DFT results

At the r2SCAN+rVV10 level, a full inhibitor layer of (tert-butyl)(dimethylamino)dimethylsilane (bound by SiMe2(tBu)(NMe2) → SiC8H20N* + ½ H2) on bare Ru(0001) (1.57 nm² cell, 1.9 molecules per nm²) shows an average length of the C–Ru bonds anchoring the molecules to the surface of 2.25 Å, an average length of the N–Ru bonds anchoring the molecules to the surface of 2.37 Å, a mean fragment charge (Bader) for the largest adsorbed piece of a molecule of -0.38 e and an inhibitor-induced change in the dipole moment of the cell, relative to the uninhibited surface, positive if its positive end points away from the surface of 1.79 e Å.